Calculated properties

formula, space group, theory, remark, energy of mixing from InAlN2 and InAlAs2 in the P3m1 structure [meV/atom]
InAlAsN, P3m1, DFT-LDA, doubtful: it includes the strain energy of another functional's geometry, 367.7